Computed values

Formula & Space group & Case & Theory & Strain energy per atom [meV/atom] & Direction-averaged in-plane stress σip (positive for tension) [GPa] \\
\hline
ordered Hf₀.₂₅Zr₀.₂₅Ti₀.₅O₂ & I4̄, No. 82 & biaxial ε∥ = +1.2%, (001) plane & MACE-MPA-0 (machine-learned potential) & 4.164 & 4.924 \\
Cd₂MnSeTe₂ & Imm2, No. 44 & biaxial ε∥ = -2%, (001) plane & MACE-MPA-0 (machine-learned potential) & 3.338 & -0.813 \\